Simulation summary

Within DFT-HSE06, CsB3S5 (P1) (-1.5% uniaxial strain along [100]) is found to have a calculated smallest direct gap of 3.534 eV, an energy relative to the unstrained structure of 1.092 meV atom⁻¹ and a stress along the uniaxial loading direction (positive for tension) of -0.829 GPa. Co2Cu4AgMg (Pmm2, #25) was studied in DFT-PBEsol, where its total magnetic moment per atom equals 0.33 μB/atom. CaLa2O4 (Fd-3m, #227) was studied in DFT-r2SCAN, where its mass per unit volume equals 4.862 g/cm3, its ⟨dNN⟩ equals 2.392 Å, its lattice parameter along the a axis equals 10.14 Å and its average nearest-neighbor distance at the 6-coordinate La site equals 2.438 Å. MgSc2HfN4 (P2/m, #10) was studied in PET-MAD-S 1.6 (machine-learned potential), where its modulus of rigidity (Hill average) equals 163.1 GPa, its aggregate Young's modulus Y (VRH) equals 383.6 GPa, its Poisson's ratio νH in the Hill approximation equals 0.176, its longitudinal sound velocity vl (polycrystalline) equals 8.004 km/s, its polycrystalline shear wave velocity equals 5.019 km/s and its Debye temperature from elastic constants equals 735.9 K. Nb7W5 (Cmmm, #65) was studied in DFT-r2SCAN, where its mass per unit volume equals 12.77 g/cm3, its ⟨dNN⟩ equals 2.787 Å, its lattice parameter along the a axis equals 6.492 Å, its lattice parameter b equals 19.49 Å, its c-axis length equals 3.225 Å and its mean first-shell distance at the Nb site equals 2.984 Å. Within DFT-HSE06, Cd2MgSe2Te (P3m1, #156) (remark: doubtful: it includes the strain energy of another functional's geometry) is found to have a formation energy from the elements of -0.86 eV per atom. Within MS0, cinnabar (HgS) (P3221) is found to have a me* of 0.72 m0. Experiment gives HgS (sphalerite, F-43m) an electron mass of 0.045 m_e. Within SevenNet-0 (machine-learned potential), Mg2ZrVN4 (P2/m) is found to have a volume of 10.7 Å3/atom.